Calculated properties

formula	case	method	remark	log10 of the net rate per site in s⁻¹, ignoring competing reactions (150 °C)	log10 of the net rate per site in s⁻¹, ignoring competing reactions (250 °C)	log10 of the net rate per site in s⁻¹, ignoring competing reactions (350 °C)
a-SiO₂ (4.1 OH/nm²)	reaction O-H* + AlMe2(OiPr) → O-AlMe(OiPr)* + CH4 (AlMe2(OiPr) = isopropoxodimethylaluminium) at a full inhibitor layer of acetic acid (bound by AcOH + OH* → C2H3O2* + H2O; 3.4 per nm²), less one molecule per cell,, 1.45 nm² cell, gas at 10 Pa	transition-state theory on r²SCAN+rVV10	not checked against measurements; one patch of a glass that a learned potential made; the slab has a lower form; with estimated vibrations	2.5	2.2	1.5